{"formula": "wurtzite AlN", "sg": "P63mc", "case": "vacancy-Y pair (v(N)–Y(Al)), charge 0, spin 1/2, about Cs symmetry, nucleus: N with 4 Al at 1.92 to 1.93 Å and 1 Y at 2.85 Å, 2.85 Å from the atom with the most spin", "xc": "r2SCAN on HSE06 geometries", "remark": "in a test radical the isotropic part was over 25% off the all-electron value", "isotropic ¹⁴N hfcc [MHz]": 24.1, "nitrogen-14 anisotropic hyperfine parameter (A∥ − a)/2 [MHz]": 2.36}
{"formula": "β-Si3N4", "sg": "P63/m", "case": "Se on N's site, charge +2, spin 1/2, on the N site with 3 Si at a mean 1.73 Å, about C3h symmetry, nucleus: N with 3 Si at 1.78 Å, 2.75 Å from the atom with the most spin, mean of 2 alike", "xc": "r2SCAN on HSE06 geometries", "remark": "in a test radical the isotropic part was over 25% off the all-electron value", "isotropic ¹⁴N hfcc [MHz]": 23.3, "nitrogen-14 anisotropic hyperfine parameter (A∥ − a)/2 [MHz]": 10.3}